First-principles data

compound, space group, functional, remark, bulk modulus B [GPa]
barium strontium platinum bromide (BaSrPtBr), P21/m, DFT-HSE06, -, 30
TiCuAl2 intermetallic, P4/mmm, EAM (force field), doubtful: it relaxed to a cell whose proportions differ from the given one's by over 8%, 78
Ca2PtIn intermetallic, P4/mmm, DFT-HSE06, doubtful: it relaxed to a cell whose proportions differ from the given one's by over 8%, 42
Ti3Nb3W2Al4, I4/mmm, DFT-PBEsol, -, 162
yttrium silver aluminum silicide (Y3AgAl3Si2), P-62m, DFT-HSE06, -, 90
AuIn4 intermetallic, Ccce, DFT-PBEsol, -, 55
HfPtCu2 intermetallic, P4/mmm, SevenNet-0 (machine-learned potential), -, 152
Co2AgAl intermetallic, P3m1, EAM (force field), -, 130
Na3WO3F3, R3, DFT-PBEsol, -, 47
CsCl-type LaIn, Pm-3m, DFT-r2SCAN, -, 51
ordered CuIn0.5Al0.5O2, P2/m, DFT-PBEsol, -, 155
ordered NiGa0.5Al0.5, P4/mmm, PET-OMAD-S (machine-learned potential), -, 155
BeCdGe2As4, I-4, DFT-PBEsol, -, 67
potassium gallium bismuth oxide (K2GaBiO4), P2/m, DFT-PBEsol, -, 90
HfGe3Si2N8, R3m, PET-OMat-S (machine-learned potential), -, 228
Ta4Cu3 intermetallic, P6/mmm, PET-MAD-S 1.6 (machine-learned potential), -, 175
rubidium lithium magnesium selenide (RbLiMgSe2), I-4m2, PET-OMAD-S (machine-learned potential), -, 24
BeLiAgGeS4, I-4, PET-MAD-S 1.6 (machine-learned potential), -, 59
sodium indium sulfide (NaInS2), R3m, PET-OMat-S (machine-learned potential), -, 46
Cs2KPdCl5F, Cm, DFT-PBEsol, -, 20
Sc2SSe2, Immm, DFT-r2SCAN, -, 56
Pb2NH, P-3m1, vdW-DF2, -, 41
LaHCl2, R3m, optB88-vdW, -, 30
ordered YAgTe0.5S0.5Se, Cm, MACE-MPA-0 (machine-learned potential), -, 49